Simulation summary

[DFT-PBEsol] wurtzite GaN doped with 33.3% La on the cation sites, (0001) film, in-plane biaxial strain +1%, a single quasi-random Ga32La16N48 configuration (remark: not checked against measurements): longitudinal wave velocity along the c axis at constant electric displacement = 5.63 km/s
[DFT (r2SCAN)] wurtzite AlN with Sc on 50% of the cation sites, stress-free, one quasi-random Al24Sc24N48 cell: longitudinal wave velocity along the c axis at constant electric displacement = 7.91 km/s
[DFT-PBEsol] Hf-doped wurtzite ZnO with Hf on 4.17% of cation sites and charge-compensating vacancies on 4.17% of cation sites, zero pressure, one Zn44Hf2O48 SQS (remark: not checked against measurements; the gap is narrow, which makes responses unsure): longitudinal wave velocity along the c axis at constant electric displacement = 5.30 km/s
[hybrid DFT (HSE06)] wurtzite Ga0.75Sc0.25N doped with 2.08% Gd on the cation sites, zero pressure, one Ga35Sc12GdN48 SQS (remark: not checked against measurements): longitudinal wave velocity along the c axis at constant electric displacement = 7.25 km/s